Calculated properties

Compound; Space group; Theory; Result
Zr₄RhN₂; #63; r²SCAN; "unscreened plasma energy of free electrons 3.29 eV; least unscreened plasma energy over polarisations 2.02 eV; lowest plasmon 14.18 eV; plasmonic quality −ε1/ε2 at 633 nm 0.12; sunlight absorbed by an opaque piece 44 %; daylight through a 10 nm film 32 %"
AcGaRuO6; P-31c; r²SCAN; "hole mass (in the ab plane) 8.5 m_e; hole mass (along c) 8.0 m_e"
Ca₂HgO₂Cl₂; #12; r²SCAN; volume 20.8 Å³/atom
V₂InC; #194; r²SCAN; "permittivity at 633 nm (ε1) 8.5; permittivity at 633 nm (ε2) 27"
TiV₂Ir; #40; r²SCAN; "mean Bader basin volume (Ti) 9.8 Å³; mean Bader basin volume (V) 11.3 Å³; mean Bader basin volume (Ir) 24.1 Å³"
AuIn₃O₆; #2; r²SCAN; "electrons per atom (filled shells, Au 5d) 8.8; band centre from the valence band top (filled shells, Au 5d) -3.75 eV; electrons per atom (filled shells, In 5s) 0.6; band centre from the valence band top (filled shells, In 5s) -4.89 eV; electrons per atom (filled shells, In 5p) 0.7; band centre from the valence band top (filled shells, In 5p) -3.23 eV"
TiNiIr₂; #123; r²SCAN; "interband ε2 (0.5 eV) 38; interband ε2 (0.75 eV) 39; interband ε2 (1 eV) 34; interband ε2 (1.25 eV) 31; interband ε2 (1.5 eV) 39; interband ε2 (2 eV) 41"
GdCuO₃; #167; r²SCAN; "electron mass (in the ab plane) 1.9 m_e; electron mass (along c) 1.1 m_e"